Simulation summary

An isolated 1.05 nm thick (110) slab of RuAl (Pm-3m) (5 atomic layers, 300 K, current along [1-10]) was studied in r2SCAN meta-GGA (remark: not checked against measurements; magnetic here, unlike the bulk, perhaps spuriously; functionals differ widely on its moments), where its conductance per unit width in the ballistic limit (Fermi energy shifted by -0.2 eV) equals 13.9 G₀/nm, its conductance per unit width in the ballistic limit (Fermi energy shifted by -0.1 eV) equals 13.0 G₀/nm, its conductance per unit width in the ballistic limit (Fermi energy shifted by +0.1 eV) equals 10.9 G₀/nm and its conductance per unit width in the ballistic limit (Fermi energy shifted by +0.2 eV) equals 9.22 G₀/nm.
An isolated 0.78 nm thick (110) slab of Mo3Si (Pm-3n) (9 atomic layers, both faces Si-terminated, 300 K, current along [001]) was studied in PBEsol on rescaled r2SCAN geometries (remark: not checked against measurements), where its ballistic conductance per unit width equals 5.49 G₀/nm, its area-specific ballistic conductance G_bal/A equals 0.550 ×10¹⁵ S/m², its ballistic G/A as a fraction of the bulk value equals 0.678 and its bulk-normalized conductivity (CRTA, same τ as bulk) equals 0.394.
An isolated 0.47 nm thick (110) slab of Ta (Im-3m) (2 atomic layers, 300 K, current along [1-1-1]) was studied in r2SCAN meta-GGA (remark: not checked against measurements), where its conductance per unit width in the ballistic limit (Fermi energy shifted by -0.2 eV) equals 10.1 G₀/nm, its conductance per unit width in the ballistic limit (Fermi energy shifted by -0.1 eV) equals 10.4 G₀/nm, its conductance per unit width in the ballistic limit (Fermi energy shifted by +0.1 eV) equals 9.92 G₀/nm and its conductance per unit width in the ballistic limit (Fermi energy shifted by +0.2 eV) equals 9.52 G₀/nm.
Within r2SCAN meta-GGA, an isolated 0.72 nm thick (110) slab of Al3Sc (Pm-3m) (5 atomic layers, both faces Al-terminated, with 4.2 Cl atoms/nm² adsorbed in an ordered layer on the top face, 300 K, current along [001]) (remark: not checked against measurements) is found to have a conductance per unit width in the ballistic limit (Fermi energy shifted by -0.2 eV) of 5.85 G₀/nm, a conductance per unit width in the ballistic limit (Fermi energy shifted by -0.1 eV) of 6.35 G₀/nm, a conductance per unit width in the ballistic limit (Fermi energy shifted by +0.1 eV) of 5.95 G₀/nm and a conductance per unit width in the ballistic limit (Fermi energy shifted by +0.2 eV) of 5.64 G₀/nm.
Within r2SCAN meta-GGA, an isolated 1.13 nm thick (111) slab of PtAl (P213) (16 atomic layers, unlike faces with the top one Pt-terminated and cut 0.87 Å above the next Al layer, 300 K, current along [1-21]) (remark: not checked against measurements) is found to have a ballistic conductance per unit width of 3.11 G₀/nm, an area-specific ballistic conductance G_bal/A of 0.214 ×10¹⁵ S/m², a ballistic G/A as a fraction of the bulk value of 1.07 and a bulk-normalized conductivity (CRTA, same τ as bulk) of 0.576.
Within RPBE on rescaled r2SCAN geometries, an isolated 1.77 nm thick (001) slab of NbAs (I41md) (12 atomic layers, unlike faces with the top one Nb-terminated, with 8.3 O atoms/nm² adsorbed in an ordered layer on the top face, 300 K, current along the less conductive in-plane <100> axis) (remark: not checked against measurements) is found to have a ballistic conductance per unit width of 5.04 G₀/nm, an area-specific ballistic conductance G_bal/A of 0.219 ×10¹⁵ S/m², a ballistic G/A as a fraction of the bulk value of 4.10, a bulk-normalized conductivity (CRTA, same τ as bulk) of 3.54 and a G_bal/G_bal,clean along the same crystal direction of 0.849.
Within RPBE on rescaled r2SCAN geometries, an isolated 0.68 nm thick (110) slab of Ir (Fm-3m) (5 atomic layers, 300 K, current along [1-10]) (remark: not checked against measurements; functionals differ widely on its moments) is found to have a conductance per unit width in the ballistic limit (Fermi energy shifted by -0.2 eV) of 12.5 G₀/nm, a conductance per unit width in the ballistic limit (Fermi energy shifted by -0.1 eV) of 14.0 G₀/nm, a conductance per unit width in the ballistic limit (Fermi energy shifted by +0.1 eV) of 13.9 G₀/nm and a conductance per unit width in the ballistic limit (Fermi energy shifted by +0.2 eV) of 14.4 G₀/nm.
A free-standing 0.76 nm thick (111) film of CoSi (P213) (12 atomic layers, unlike faces with the top one Co-terminated and cut 0.71 Å above the next Si layer, 300 K, current along [1-21]) was studied in RPBE on rescaled r2SCAN geometries (remark: not checked against measurements; functionals differ widely on its moments), where its conductance per unit width in the ballistic limit (Fermi energy shifted by -0.2 eV) equals 1.83 G₀/nm, its conductance per unit width in the ballistic limit (Fermi energy shifted by -0.1 eV) equals 2.41 G₀/nm, its conductance per unit width in the ballistic limit (Fermi energy shifted by +0.1 eV) equals 3.07 G₀/nm and its conductance per unit width in the ballistic limit (Fermi energy shifted by +0.2 eV) equals 2.07 G₀/nm.
Within DFT (PBEsol), an isolated 0.42 nm thick (110) slab of Pt (Fm-3m) (3 atomic layers, 300 K, current along [1-10]) (remark: not checked against measurements) is found to have a conductance per unit width in the ballistic limit (Fermi energy shifted by -0.2 eV) of 10.3 G₀/nm, a conductance per unit width in the ballistic limit (Fermi energy shifted by -0.1 eV) of 10.4 G₀/nm, a conductance per unit width in the ballistic limit (Fermi energy shifted by +0.1 eV) of 9.68 G₀/nm and a conductance per unit width in the ballistic limit (Fermi energy shifted by +0.2 eV) of 9.29 G₀/nm.
Within PBEsol on rescaled r2SCAN geometries, an isolated 0.61 nm thick (110) slab of NiAl (Pm-3m) (3 atomic layers, 300 K, current along [1-10]) (remark: not checked against measurements) is found to have a conductance per unit width in the ballistic limit (Fermi energy shifted by -0.2 eV) of 7.07 G₀/nm, a conductance per unit width in the ballistic limit (Fermi energy shifted by -0.1 eV) of 6.95 G₀/nm, a conductance per unit width in the ballistic limit (Fermi energy shifted by +0.1 eV) of 7.63 G₀/nm and a conductance per unit width in the ballistic limit (Fermi energy shifted by +0.2 eV) of 8.11 G₀/nm.
A free-standing 0.44 nm thick (100) film of Ru2Si (Pnma) (10 atomic layers, both faces Ru-terminated and cut 0.18 Å above the next Si layer, 300 K, current along [010]) was studied in PBEsol on rescaled r2SCAN geometries (remark: not checked against measurements; functionals differ widely on its moments), where its ballistic conductance per unit width equals 5.88 G₀/nm, its area-specific ballistic conductance G_bal/A equals 1.04 ×10¹⁵ S/m², its ballistic G/A as a fraction of the bulk value equals 1.39 and its bulk-normalized conductivity (CRTA, same τ as bulk) equals 1.01.
A free-standing 1.84 nm thick (110) film of CuAl2 (I4/mcm) (17 atomic layers, both faces Al-terminated and cut 1.35 Å above the next Al layer, 300 K, current along [1-1-1]) was studied in r2SCAN meta-GGA (remark: not checked against measurements), where its ballistic conductance per unit width equals 17.9 G₀/nm, its area-specific ballistic conductance G_bal/A equals 0.753 ×10¹⁵ S/m², its ballistic G/A as a fraction of the bulk value equals 0.789 and its bulk-normalized conductivity (CRTA, same τ as bulk) equals 0.631.
An isolated 0.67 nm thick (110) slab of Rh (Fm-3m) (5 atomic layers, with 9.8 O atoms/nm² adsorbed in an ordered layer on the top face, 300 K, current along [1-10]) was studied in RPBE on rescaled r2SCAN geometries (remark: not checked against measurements; functionals differ widely on its moments), where its ballistic conductance per unit width equals 12.6 G₀/nm, its area-specific ballistic conductance G_bal/A equals 1.44 ×10¹⁵ S/m², its ballistic G/A as a fraction of the bulk value equals 0.636, its bulk-normalized conductivity (CRTA, same τ as bulk) equals 0.351 and its G_bal/G_bal,clean along the same crystal direction equals 0.844.
An isolated 0.67 nm thick (110) slab of W (Im-3m) (3 atomic layers, with 7 Cl atoms/nm² adsorbed in an ordered layer on the top face, 300 K, current along [001]) was studied in RPBE on rescaled r2SCAN geometries (remark: not checked against measurements; the adsorbed atoms are so close that they probably repel and overlap), where its conductance per unit width in the ballistic limit (Fermi energy shifted by -0.2 eV) equals 8.22 G₀/nm, its conductance per unit width in the ballistic limit (Fermi energy shifted by -0.1 eV) equals 7.75 G₀/nm, its conductance per unit width in the ballistic limit (Fermi energy shifted by +0.1 eV) equals 8.25 G₀/nm and its conductance per unit width in the ballistic limit (Fermi energy shifted by +0.2 eV) equals 7.96 G₀/nm.
Within PBEsol + non-self-consistent spin-orbit coupling on rescaled r2SCAN geometries, an isolated 0.39 nm thick (001) slab of MoSi2 (I4/mmm) (3 atomic layers, both faces Si-terminated and cut 1.29 Å above the next Mo layer, 300 K, current along [110]) (remark: not checked against measurements; the relaxation wasn't fully converged; functionals differ widely on its moments; run without spin, though it may be magnetic) is found to have a conductance per unit width in the ballistic limit (Fermi energy shifted by -0.2 eV) of 6.55 G₀/nm, a conductance per unit width in the ballistic limit (Fermi energy shifted by -0.1 eV) of 6.44 G₀/nm, a conductance per unit width in the ballistic limit (Fermi energy shifted by +0.1 eV) of 7.20 G₀/nm and a conductance per unit width in the ballistic limit (Fermi energy shifted by +0.2 eV) of 6.10 G₀/nm.
Within r2SCAN meta-GGA, an isolated 0.87 nm thick (111) slab of TiSi2 (Fddd) (with a the shortest axis and c the longest, 14 atomic layers, both faces Si-terminated and cut 0.28 Å above the next Si layer, 300 K, current along [1-10]) (remark: not checked against measurements; partly reconstructed from the ideal cut) is found to have a ballistic conductance per unit width of 5.06 G₀/nm, an area-specific ballistic conductance G_bal/A of 0.451 ×10¹⁵ S/m², a ballistic G/A as a fraction of the bulk value of 0.726 and a bulk-normalized conductivity (CRTA, same τ as bulk) of 0.379.